## AsGaIn2P2 (Cm), neutral point defect v_Ga, 36-atom cell, chemical potentials of the pure elements
PET-OMat-S (machine-learned potential) results
formation energy E_f: 3.58 eV

## Zr4Zn2In5 intermetallic (P2/m), neutral point defect Zn_i, cell size N_atoms = 33
DFT (LDA) results
near-Fermi-level density of states (DOS, window half-width ≈ 0.4 eV): 0.415 states/eV per atom

## GaAlBAs3 (Pm)
PET-OMat-S (machine-learned potential) results
transverse sound velocity vt of the polycrystalline aggregate: 3.359 km/s
elastic Debye temperature θD: 407.4 K

## Sc6FeSe2 (P-62m), (10-10) surface, 12.7 Å film
DFT (LDA) results
E_vac − EF: 3.17 eV

## ordered In0.875Ga0.125P (Fmm2), point defect Sn_In (site 1 of 3), substituted fraction x = 1/14
DFT (r2SCAN) results
calculated width of the largest electronic gap close to EF: 0.881 eV
calculated energy gap between occupied and unoccupied states: 0.000 eV

## Hf3Zr2C4N (R-3m), neutral C vacancy (next to 6 Hf), 30-atom cell, from the pure elements
hybrid DFT (HSE06) results
remark: doubtful: it includes the strain energy of another functional's geometry
formation energy E_f: 1.37 eV

## MgLa2GeO6 (R-3), Sb substituting for Ge, 1 in 7
DFT (r2SCAN) results
a-axis length: 5.566 Å
lattice parameter c: 13.40 Å
⟨d⟩ from the doped site to its 6 NNs: 2.073 Å
relative change in mean atomic volume: 2.150 %

## BaPt4In6 intermetallic (P-6m2), point defect Ga_In (12-fold site), substituted fraction x = 1/18
r²SCAN+SOC results
remark: doubtful: it includes the strain energy of another functional's geometry
substitution energy E_sub: 0.11 eV